CaCoNiSi2(100) slab (I-4m2, No. 119), d_slab = 5.8 Å; rMS-RPBEl; E_vac − E_F 3.79 eV
VRh(110) slab (P4/mmm, No. 123), d_slab = 21.0 Å; vdW-DF; E_vac − E_F 4.29 eV
HfNb2VC4(100) slab (I4/mmm, No. 139), d_slab = 8.9 Å; PBEsol (remark: doubtful); E_vac − E_F 3.70 eV
Ta2WTiC4(100) slab (I-4m2, No. 119), d_slab = 6.6 Å; r2SCAN; E_vac − E_F 3.56 eV
CoPt2Ni3(010) slab (Cm, No. 8), d_slab = 5.3 Å; r2SCAN (remark: doubtful: the cells may differ in a second way, such as a distortion that only some of them made, so their differences needn't come from the stated change); E_vac − E_F 4.80 eV
Au8In2Ge(001) slab (Immm, No. 71), d_slab = 5.9 Å; TM; E_vac − E_F 4.58 eV
Co2PtTe6(11-20) slab (P-31m, No. 162), d_slab = 13.4 Å; BEEF-vdW; E_vac − E_F 5.22 eV
ScNi(110) slab (Pm-3m, No. 221), d_slab = 8.8 Å; r2SCAN; E_vac − E_F 3.51 eV